Simulation summary

Nb in the Σ5 (001) twist grain boundary of FCC Rh, one solute per 0.72 nm² of GB, occupying the Rh site that is most compressed | r2SCAN (remark: this method missed its lab check) | segregation energy from a substitutional site in bulk Rh (negative if bound) 0.08 eV
gaseous SeCl(OSiMe3), name: chloro(trimethylsiloxo)selenium | ωB97M-V//ωB97X-D3(BJ) | change in the cation's energy on relaxing from the neutral's geometry -0.47 eV | change in the anion's energy on relaxing from the neutral's geometry -1.68 eV
zinc-blende ZnS in F-43m, cubic, substitutional silicon on the zinc site (SiZn), chemical potentials referenced to the elemental phases | HSE06 (remark: not checked against measurements) | formation energy with Fermi level in mid gap 2.10 eV | most stable charge with Fermi level in mid gap 2 e | formation energy with Fermi level at valence band top (charge +2) -1.28 eV | formation energy with Fermi level at valence band top (charge 0) 3.50 eV
aqueous cleavage of the Si-B bond of SiF3-BH3⁻ (a cluster model of boron-doped silicon) by HF, associative attack at 1 molar etchant, with 3 more water molecules included explicitly | DLPNO-CCSD(T)/CBS//B3LYP-D4 plus ωB97M-V/SMD solvation (remark: this method missed its lab check; the change with temperature is unreliable) | log10 of the Eyring rate per bond in s⁻¹ (80 °C, 1 mol/L of etchant) -6.7
α-Al2O3 in R-3c, Hf on Al's site next to Hf on Al's site, charge +1, spin 1/2, about D3 symmetry, nucleus: O with 3 Al at 1.85 to 2.00 Å and 1 Hf at 2.01 Å, 2.01 Å from the atom with the most spin, mean of 6 alike | DD-PBE0 on HSE06 geometries (remark: the sign means little, as η is near 1) | quadrupole coupling eQVzz/h of ¹⁷O 2.36 MHz
bare MgO(100) surface, one impact of a neutral 15 eV Ar atom, incident along the normal, aimed at a point 0.1 Å from the highest Mg atom, on a line that passes 0.10 Å from Mg at the top and 0.09 Å from O 2.1 Å below the top, slab at 0 K, depths below the host's highest atom, negative above it | r2SCAN molecular dynamics (remark: one trajectory, not a mean) | distance from the projectile to its nearest atom (at 1.3 fs) 4.08 Å | distance from the projectile to its nearest atom (at 8.9 fs) 3.43 Å | distance from the projectile to its nearest atom (at 16.5 fs) 2.78 Å | distance from the projectile to its nearest atom (at 24.2 fs) 2.13 Å | distance from the projectile to its nearest atom (at 34.6 fs) 1.63 Å | distance from the projectile to its nearest atom (at 75.4 fs) 2.22 Å
amorphous gallium zinc oxide with an atomic Ga:Zn ratio of 2:1, O atom (bonded to 2 Ga and 1 Zn; 3.24 Å from the defect) at an O vacancy with two H 3.4 and 5.8 Å away (charge +2; as one H on metal and a hydroxyl; the missing O was bonded to 2 Ga and 1 Zn; the metals nearest to the vacant site are Ga at 1.7 Å, Ga at 2.0 Å, Zn at 2.2 Å, Ga at 3.3 Å and Zn at 3.4 Å) | r2SCAN (remark: not checked against measurements; a learned potential made the glass; includes a lasting rearrangement of the glass; without the cell's charged background, about 0.2 eV higher per unit of positive charge; with the core hole its sign may differ) | initial-state O 1s binding-energy shift (relative to its element's mean in the defect-free film) 0.18 eV | initial-state O 1s binding-energy shift (relative to the same atom without the defect) 0.07 eV
reaction 27 Mo2N(s) + Mo((CH3)3CN)2(N(CH3)2)2(g) → 12 Mo2C(s) + 31 MoN(s) + 15 H2(g) | rev-vdW-DF2 (remark: this method missed its lab check, putting depositions too far uphill) | electronic reaction energy -6.20 eV | reaction free energy with each gas at 1 bar (200 °C) -15.53 eV | reaction free energy with each gas at 1 bar (300 °C) -16.76 eV | reaction free energy with each gas at 1 bar (400 °C) -17.99 eV
(0001) face of beta-Si3N4 carrying 6.0 OH and 6.0 NH groups per square nanometer, etch step (*N)2(*NH)Si(OH) + HF(g) + H2O(g) → (*N)2(*NH)SiF + H2O(g) + H2O(g) (HF replacing OH, with H2O as the proton's relay), periodic slab with a lateral area of 1.50 nm² | r2SCAN+rVV10 (remark: the surface is metastable, as it has a lower form) | change in the cell's outward dipole (after the step, with any gaseous product gone, from the surface before the step) 0.04 e Å
CH3F adsorbed on Hf/N-terminated HfN(100) | optB88-vdW//rev-vdW-DF2 (remark: the same calculation in rev-vdW-DF2 missed its lab check on binding energies) | harmonic free energy of adsorption at 10 Pa (200 °C) 0.53 eV | harmonic free energy of adsorption at 10 Pa (300 °C) 0.74 eV | harmonic free energy of adsorption at 10 Pa (400 °C) 0.95 eV
Si0.5Ge0.5(100)-(2×1), with one F on each dimer atom, etch step F2(g) → F (on a further Ge and a further Ge) + F (on the site's neighbour Ge), with the surface's Ge-Ge parted (the first reaction of F2 near the Si-Ge back bond of (*Ge)(*GeF)(*Si)SiF), near the site: one Ge that starts bonded to Si at 2.39, Ge at 2.44, Ge at 2.44 and Ge at 2.45 Å, 1.22 nm² cell | HSE06-D3(BJ)//r2SCAN+rVV10 (remark: not checked against measurements; one random arrangement of the alloy) | adsorption energy before reaction (negative if bound) -0.06 eV | reaction energy (from the separated reactants to the product) -4.37 eV
an extra Rh atom in amorphous La2Si2O7, charge +1, Fermi level at mid-gap, mean over cells' lowest sites | HSE06 on r2SCAN geometries (remark: not checked against measurements; a learned potential made the glass; the glass settled further in some cells) | solution energy (against a free Rh atom) -2.88 eV
gas-phase dissociative electron attachment e⁻ + TiCl3(dmae) → TiCl2(dmae) + Cl⁻, dmae: 2-dimethylaminoethoxo | PBE0-D3(BJ)//ωB97X-D3(BJ) (remark: not checked against measurements) | thermochemical threshold energy at 0 K -0.05 eV
a-SiC:H (42 at.% H, Si40C44H60), reaction Si-CH3 + CH3OH → Si-OCH3 + CH4 of one molecule with one Si-CH3 bond, at one typical 1.89 Å bond of the attacked SiC4 unit, leaving-group C attached to 3 H and 1 Si, its other bonds at 111°, 111° and 112° to this one | transition-state theory on r2SCAN+rVV10 (remark: not checked against measurements; the glass is a bond-switching model; no tunnelling or back reaction) | log10 of the prefactor in s⁻¹ (including the zero-point term, 25 °C) 15.2 | log10 of the rate constant in s⁻¹ (once the molecule is beside the bond, 400 °C) -2.2 | log10 of the rate per bond in s⁻¹ (in equilibrium with the gas at 1 bar, 400 °C) -16.0 | log10 of the prefactor in s⁻¹ (including the zero-point term, 400 °C) 14.1 | log10 of the rate constant in s⁻¹ (once the molecule is beside the bond, 900 °C) 4.4 | log10 of the rate per bond in s⁻¹ (in equilibrium with the gas at 1 bar, 900 °C) -7.4
Al(CH3)F2 at Al-terminated ZrAl3(110) (D0₂₃ phase) | RPBE//rev-vdW-DF2 (remark: the same calculation in rev-vdW-DF2 missed its lab check on binding energies) | harmonic free energy of adsorption at 10 Pa (200 °C) -0.02 eV | harmonic free energy of adsorption at 10 Pa (300 °C) 0.25 eV | harmonic free energy of adsorption at 10 Pa (400 °C) 0.51 eV
InGaZnO4 in P2/m, Zn on Ga's site next to a vacancy of Ga, with its cations ordered, net spin 0 μB at charge -2 and 1 μB at charge -3, in a metastable form at charge -2 | DD-r2SCAN (remark: one charge is never the lowest (negative U); may be a broken-symmetry spin state; the pair isn't bound at some charges; the carrier changes its orbital on the way; such barriers missed their lab check, and real ones can be far lower) | Marcus capture barrier (hole capture at charge -3) 0.20 eV
antipolar Pbca-Hf0.5Zr0.5O2 with 6.25% of the host cations replaced by strontium and 3.12% of the oxygen sites left vacant to compensate, on a (001) polar-phase template at +2% epitaxial strain, in its own energetically favored orientation, one Hf15Zr15Sr2O62 quasirandom configuration | HSE06 on r2SCAN+rVV10 geometries (remark: not checked against measurements) | highest filled level relative to the polar Pca21 film's (aligned at the anions) -0.15 eV | lowest empty level relative to the polar Pca21 film's (aligned at the anions) 0.34 eV
c-In2O3, nitrogen-zinc pair (NO–ZnIn), charge +3, spin 1/2, on the In site with 6 O at a mean 2.19 Å, about C1 symmetry, nucleus: N with 2 O at 1.33 Å and 1 Zn at 1.93 Å, part of the defect and with the most spin | HSE06 | isotropic ¹⁴N hyperfine coupling a 42.8 MHz | axial ¹⁴N hyperfine coupling b (A∥ = a + 2b) 36.6 MHz | quadrupole coupling eQVzz/h of ¹⁴N 4.76 MHz | field-gradient asymmetry η 0.32 | net spin on the atom (in its Voronoi cell) 0.591 electrons | net s spin on the atom (in its PAW sphere) 0.022 electrons
reaction NiCp(NO)(g) + 5/2 H2(g) → Ni(s) + 5/2 C2H4(g) + NO(g) | optB88-vdW//rev-vdW-DF2 (remark: this method missed its lab check, putting depositions too far uphill) | electronic reaction energy 0.76 eV | reaction free energy with each gas at 1 bar (200 °C) 0.61 eV | reaction free energy with each gas at 1 bar (300 °C) 0.52 eV | reaction free energy with each gas at 1 bar (400 °C) 0.43 eV
HfB2 in P6/mmm, hexagonal, interstitial chlorine (Cl_i) diffusion, direction of minimum diffusivity, lying in the (001) plane | r2SCAN+rVV10 + harmonic transition-state theory on rescaled r2SCAN geometries and vibrations (remark: not checked against measurements; most of the impurity would be trapped at vacancies, so a measured diffusivity would be lower) | log10 of the diffusivity in m²/s (100 °C) -21.5 | log10 of the diffusivity in m²/s (400 °C) -15.0 | log10 of the diffusivity in m²/s (800 °C) -12.0 | activation energy of diffusion (Arrhenius slope at 400 °C) 1.07 eV | log10 of the diffusion prefactor D0 in m²/s (400 °C) -7.0
reaction TiF4* → TiF3* + F* on Al-terminated γ-TiAl(110) precovered with 6.6 C2H5 per nm², simulation cell of 1.37 nm² in the surface plane | harmonic transition-state theory on rev-vdW-DF2 (remark: this method missed its lab check on clean surfaces' barriers; the surface itself rearranges; the layer rearranges into a higher form than its reference, and a lower one may exist; may include a further rebuilding of the surface; may be too fast, as any rise to the separated fragments isn't counted) | log10 of the forward rate constant in s⁻¹ (200 °C) 10.9 | log10 of the forward rate constant in s⁻¹ (300 °C) 11.3 | log10 of the forward rate constant in s⁻¹ (400 °C) 11.5
wurtzite GaN in P63mc, Ba on Ga's site, charge -1 | HSE06 (partly with r2SCAN force constants) + T-matrix (remark: not checked against measurements; the defect's scattering is probably a little low; a charged defect's resonance can depend on the cell's size; from a small supercell, whose images affect the defect strongly) | lowest resonant phonon-scattering frequency (sharp or broad, from the scattering phase shifts) 2.3 THz
the reaction HCHO* → HCO* + H* on Ru(0001) precovered with 11.8 F per nm², 1.02 nm² cell | RPBE//rev-vdW-DF2 (remark: the barrier may be far too high, as the path may not begin at the reactant's lowest pose; any barrier to entering the layer is left out; the top lies below the separated reactants or products) | energy of the transition state relative to the gas-phase reactant 0.68 eV
Ti2AlC in P6_3/mmc, hexagonal, V_Al–P complex | r2SCAN (remark: not checked against measurements) | log10 of the vacancies per host atom needed to trap half of the P (100 °C) -46.1 | log10 of the vacancies per host atom needed to trap half of the P (400 °C) -26.0 | log10 of the vacancies per host atom needed to trap half of the P (800 °C) -16.7